| Formula | Space group | System | experimental value | Method | Remark | Surface energy [J/m2] |
|---|---|---|---|---|---|---|
| epsilon-Fe (11-20) surface | - | film thickness 6.1 Å | Fe (δ, Im-3m): mean surface energy = 1.91 J/m² (at melting point, in argon, zero creep) | SevenNet-l3i5 (machine-learned potential) | - | 2.29 |
| rock-salt GaN | Fm-3m | (001) surface, 12.7 Å film | - | r2SCAN | doubtful: it includes the strain energy of another functional's geometry | 1.10 |
| Lu2YN3 (010) surface | Immm, #71 | film thickness 7.2 Å | - | PET-MAD-S 1.6+D3(BJ) (machine-learned potential) | - | 1.63 |
| Ag (11-20) surface | R-3m, #166 | film thickness 7.1 Å | Ag (Fm-3m): mean surface energy = 1.13 J/m² (solid-vapor) | LDA | doubtful: it includes the strain energy of another functional's geometry | 1.50 |
| TaVN2 | Imm2 | (100) surface, 5.7 Å film | - | r2SCAN | doubtful: it includes the strain energy of another functional's geometry | 3.38 |
| In2CS (11-20) surface | R3m, #160 | film thickness 7.7 Å | - | PET-OMat-S (machine-learned potential) | - | 0.71 |
| LaCuOTe | P4/nmm | (100) surface, 10.3 Å film | - | PBEsol | - | 0.70 |
| SnGeO4 (010) surface | Cmmm, #65 | film thickness 13.1 Å | - | r2SCAN | doubtful: it includes the strain energy of another functional's geometry | 1.30 |
| hcp Cu (0001) surface | - | film thickness 4.1 Å | Cu (Fm-3m): mean surface energy = 1.78 J/m² | CHGNet 0.3.0 (machine-learned potential) | - | 0.91 |
| MgAl | R-3m | (10-10) surface, 6.1 Å film | - | PBE | doubtful: it includes the strain energy of another functional's geometry | 0.75 |
| Ni2Ge | P63/mmc | (10-10) surface, 7.0 Å film | - | PBE | - | 1.55 |
| CaSn (010) surface | Cmcm, #63 | film thickness 22.6 Å | - | PET-OMat-S (machine-learned potential) | - | 0.39 |
| Ga3AlN3P (010) surface | Cm, #8 | film thickness 5.0 Å | - | r2SCAN | - | 1.17 |
| TiAlN2 (11-20) surface | P3m1, #156 | film thickness 7.9 Å | - | r2SCAN | doubtful: it includes the strain energy of another functional's geometry | 1.76 |
| orthorhombic RuB2 (100) surface | - | film thickness 4.3 Å | - | PBEsol | - | 3.09 |
| gamma-CuTi-type ZrAg (001) surface | - | film thickness 6.5 Å | - | PBEsol | - | 2.62 |